Simulation summary

We ran HSE on a W dopant on a Hf site adjacent to an O self-interstitial in monoclinic HfO<sub>2</sub> (No. 14) (charge +1, spin 1/2, about C1 symmetry, nucleus: Hf with 8 O at 2.05 to 2.36 Å, 2.11 Å from the atom with the most spin) (remark: this charge is never the stable one) and found that its Voronoi spin population of the atom is -0.015 electrons, its spin-up minus spin-down s occupation in the atom's PAW sphere is -0.001 electrons, its l = 1 component of the spin population in the atom's PAW sphere is -0.001 electrons and its d-projected spin magnetization within the atom's PAW sphere is -0.015 electrons. When an Al dopant on a Si site adjacent to the C vacancy in 3C-SiC (3C polytype, charge 0, spin 1/2, about Cs symmetry, nucleus: Si with 3 C at 1.86 to 1.91 Å, 3.22 Å from the atom with the most spin, mean of 2 alike) is calculated with PBEsol on HSE06 geometries (remark: another electronic state than HSE06's), the Voronoi spin population of the atom is 0.031 electrons. When an Y dopant on an Al site adjacent to a Zn dopant on an Al site in 2H-AlN (charge 0, spin 1/2, about Cs symmetry, nucleus: Y with 5 N at 2.14 to 2.82 Å, part of the defect, 2.17 Å from the atom with the most spin) is calculated with r2SCAN on HSE06 geometries, the Voronoi spin population of the atom is 0.028 electrons. When a Cr dopant on a Si site in sinoite (Si<sub>2</sub>N<sub>2</sub>O) (charge +1, spin 1/2, about C1 symmetry, nucleus: Si with 1 O at 1.61 Å and 3 N at 1.70 to 1.77 Å, 3.0 Å from the atom with the most spin) is calculated with PBEsol on HSE06 geometries, the Voronoi spin population of the atom is 0.010 electrons. We ran HSE on C at an interstitial site in diamond-cubic Ge (at the measured lattice, charge +1, spin 1/2, about C2v symmetry, nucleus: Ge with 1 C at 1.95 Å and 3 Ge at 2.43 to 2.55 Å, 1.95 Å from the atom with the most spin, mean of 2 alike) and found that its Voronoi spin population of the atom is -0.005 electrons, its spin-up minus spin-down s occupation in the atom's PAW sphere is -0.004 electrons, its l = 1 component of the spin population in the atom's PAW sphere is -0.018 electrons and its d-projected spin magnetization within the atom's PAW sphere is 0.011 electrons. When a Tc dopant on a Ti site in rutile TiO<sub>2</sub> (No. 136) (charge -1, spin 1, about D2h symmetry, nucleus: Ti with 6 O at 1.92 to 1.98 Å, 3.6 Å from the atom with the most spin, mean of 4 alike) is calculated with r2SCAN on HSE06 geometries, the Voronoi spin population of the atom is 0.004 electrons. When an Al dopant on a Si site adjacent to a F dopant on an O site in ZrSiO<sub>4</sub> (No. 141) (charge -1, spin 1/2, about Cs symmetry, nucleus: Si with 4 O at 1.61 to 1.63 Å, 3.67 Å from the atom with the most spin, mean of 2 alike) is calculated with DD-PBE0 on HSE06 geometries, the Voronoi spin population of the atom is 0.005 electrons. When Al on Hf's site next to W on Hf's site in HfZrO4 (Pc) (polar orthorhombic phase, Hf and Zr in alternate (001) planes, charge -2, spin 3/2, about C1 symmetry, nucleus: W with 6 O at 2.07 to 2.17 Å, part of the defect and with the most spin) is calculated with HSE, the Voronoi spin population of the atom is 2.215 electrons, the spin-up minus spin-down s occupation in the atom's PAW sphere is 0.122 electrons, the l = 1 component of the spin population in the atom's PAW sphere is 0.006 electrons, the d-projected spin magnetization within the atom's PAW sphere is 2.042 electrons and the f-projected spin magnetization within the atom's PAW sphere is 0.002 electrons. When a F dopant on an O site adjacent to a Si dopant on a La site in A-type La<sub>2</sub>O<sub>3</sub> (charge +1, spin 1/2, on the O site with 6 La at a mean 2.73 Å, about C1 symmetry, nucleus: Si with 4 O at 1.65 to 1.68 Å, part of the defect, 3.97 Å from the atom with the most spin) is calculated with PBEsol on HSE06 geometries (remark: this charge is never the stable one; the cell is far too small for this state), the Voronoi spin population of the atom is 0.004 electrons. When a Hf dopant on a Si site adjacent to Li at an interstitial site in α-quartz SiO<sub>2</sub> (No. 154) (charge 0, spin 1/2, about C2 symmetry, nucleus: Si with 4 O at 1.60 to 1.63 Å, 3.17 Å from the atom with the most spin, mean of 2 alike) is calculated with PBEsol on HSE06 geometries (remark: this charge is never the stable one), the Voronoi spin population of the atom is 0.006 electrons. We ran PBEsol on HSE06 geometries on Ca on Al's site next to F on O's site in α-Al2O3 (R-3c) (charge -1, spin 1/2, about C1 symmetry, nucleus: F with 1 Al at 1.72 Å and 1 Ca at 2.09 Å, part of the defect, 2.66 Å from the atom with the most spin) (remark: this charge is never the stable one) and found that its Voronoi spin population of the atom is 0.125 electrons. We ran r2SCAN on HSE06 geometries on a S dopant on an As site adjacent to the Ga vacancy in zinc-blende GaAs (No. 216) (charge 0, spin 1, about Cs symmetry, nucleus: Ga with 4 As at 2.46 to 2.48 Å, 4.5 Å from the atom with the most spin, mean of 2 alike) (remark: the ground state is unsure) and found that its Voronoi spin population of the atom is 0.032 electrons. We ran HSE on an Os dopant on a Zr site in monoclinic ZrO<sub>2</sub> (charge -1, spin 1/2, about C1 symmetry, nucleus: Zr with 7 O at 2.06 to 2.26 Å, 3.19 Å from the atom with the most spin) and found that its Voronoi spin population of the atom is 0.000 electrons, its spin-up minus spin-down s occupation in the atom's PAW sphere is 0.002 electrons and its d-projected spin magnetization within the atom's PAW sphere is -0.001 electrons. We ran DD-PBE0 on HSE06 geometries on a Mn dopant on a Ga site adjacent to the N vacancy in wurtzite GaN (charge +3, spin 2, about Cs symmetry, nucleus: Ga with 4 N at 1.92 to 1.99 Å, 3.13 Å from the atom with the most spin, mean of 2 alike) and found that its Voronoi spin population of the atom is 0.003 electrons. When Mg on C's site next to Si on C's site in C (Fd-3m) (charge -1, spin 1/2, about Cs symmetry, nucleus: C with 3 C at 1.45 to 1.53 Å and 1 Mg at 1.83 Å, 2.3 Å from the atom with the most spin) is calculated with r2SCAN on HSE06 geometries, the Voronoi spin population of the atom is 0.278 electrons. When a Zr dopant on an Y site adjacent to H at an interstitial site in cubic Y<sub>2</sub>O<sub>3</sub> (No. 206) (charge -1, spin 1/2, on the Y site with 6 O at a mean 2.28 Å, about C1 symmetry, nucleus: Zr with 6 O at 2.15 to 2.26 Å, part of the defect and with the most spin) is calculated with HSE, the Voronoi spin population of the atom is 0.429 electrons, the spin-up minus spin-down s occupation in the atom's PAW sphere is 0.041 electrons, the l = 1 component of the spin population in the atom's PAW sphere is 0.001 electrons, the d-projected spin magnetization within the atom's PAW sphere is 0.252 electrons and the f-projected spin magnetization within the atom's PAW sphere is 0.001 electrons. We ran r2SCAN on HSE06 geometries on Au at a substitutional site adjacent to Bi at a substitutional site in diamond cubic Si (charge -1, spin 1/2, about C1 symmetry, nucleus: Si with 3 Si at 2.32 Å and 1 Au at 2.35 Å, 4.13 Å from the atom with the most spin) and found that its Voronoi spin population of the atom is 0.009 electrons. We ran PBEsol on HSE06 geometries on a Hg dopant on a Si site in beta-Si<sub>3</sub>N<sub>4</sub> (charge -3, spin 1/2, about Cs symmetry, nucleus: Hg with 3 N at 2.21 to 2.42 Å, part of the defect and with the most spin) (remark: this charge is never the stable one) and found that its Voronoi spin population of the atom is 0.411 electrons. When Al on Zn's site next to Li on Zn's site in InGaZnO4 (P2/m) (Ga and Zn ordered in rows, charge +1, spin 1/2, about C1 symmetry, nucleus: Ga with 5 O at 1.87 to 2.12 Å, 1.92 Å from the atom with the most spin) is calculated with HSE, the Voronoi spin population of the atom is -0.011 electrons, the spin-up minus spin-down s occupation in the atom's PAW sphere is -0.005 electrons and the l = 1 component of the spin population in the atom's PAW sphere is -0.010 electrons. We ran PBEsol on HSE06 geometries on a Sn dopant on a Ge site adjacent to the Si vacancy in zinc-blende Si<sub>0.5</sub>Ge<sub>0.5</sub> (No. 216) (an ordered alloy, charge 0, spin 1, about C3v symmetry, nucleus: Si with 3 Ge at 2.39 to 2.44 Å and 1 Sn at 2.70 Å, 4.31 Å from the atom with the most spin, mean of 3 alike) (remark: the ground state is unsure; probably depends on the cell's size) and found that its Voronoi spin population of the atom is 0.055 electrons. We ran DD-PBE0 on HSE06 geometries on a Pd dopant on a Sn site in rutile SnO<sub>2</sub> (charge -1, spin 1/2, about C2h symmetry, nucleus: Sn with 6 O at 1.99 to 2.08 Å, 3.72 Å from the atom with the most spin, mean of 2 alike) and found that its Voronoi spin population of the atom is 0.003 electrons.